Simulation summary

We ran r2SCAN+rVV10 on HgCd₄Te₅ [R3m] and found that its phononic thermal conductivity κ_ph parallel to the crystallographic a axis at room temperature from the BTE at the r2SCAN level is 1.46 W/m·K, its BTE-calculated b-direction phonon thermal conductivity κ_ph at room temperature in r2SCAN is 1.46 W/m·K, its lattice thermal conductivity κ_L in the c direction at room temperature from the phonon BTE with the r2SCAN functional is 0.99 W/m·K, its thermal-conductivity-weighted median phonon mean free path at room temperature from r2SCAN BTE calculations is 22.1 nm, its Tr(κ_L)/3 of the isotopically pure material at room temperature (BTE, r2SCAN functional) is 1.31 W/m·K and its τ_4ph⁻¹/τ_tot⁻¹ for heat-carrying modes (r2SCAN-BTE, T = 300 K) is 39.1 %. When CaZnSiO4·H2O [Cc] is calculated with r2SCAN with the gap of HSE06, with independent particles, the largest principal refractive index at 1550 nm is 1.66. When AuGe4 [Ccce] is calculated with DFT-r2SCAN, the magnetic moment is 0.00 μB per atom. When Pt2Mo-type MoNi₂ is calculated with DFT-r2SCAN, the ρ is 9.83 g/cm^3, the formation energy with respect to competing phases is 6 meV/atom, the cohesive energy of the solid is 5.02 eV per atom and the total DOS at the Fermi energy is 0.69 per eV per atom. When Sc₇Ga₂Te₂ [C2/m] is calculated with DFT-PBEsol, the ρ is 4.90 g/cm^3, the formation energy with respect to competing phases is 28 meV/atom and the total DOS at the Fermi energy is 1.13 per eV per atom. We ran Boltzmann equation in r2SCAN+rVV10 on Sb₂TeI [R3̄m] and found that its proportion of κ_L due to wave-like phonon tunnelling at room temperature (Boltzmann equation, r2SCAN) is 3.21 %, its r2SCAN Boltzmann-transport lattice thermal conductivity anisotropy (highest/lowest direction) at room temperature is 9.55, its lattice contribution to the thermal conductivity along the least conducting axis at room temperature, calculated by solving the BTE with the r²SCAN functional is 0.35 W/m·K, its mean relative phonon linewidth at room temperature (BTE, r2SCAN) is 1.72 % and its r²SCAN+rVV10 κ_l,avg at room temperature is 2.4 W/m·K. We ran DFT-r2SCAN on the (112̄0) face of BaRh₆B₄ [P6/mmm] and found that its workfunction is 3.61 eV. We ran DFT-r2SCAN on TiNb₅C₄ [C2/m] and found that its modulus of rigidity (G) is 115 GPa and its Young modulus is 296 GPa.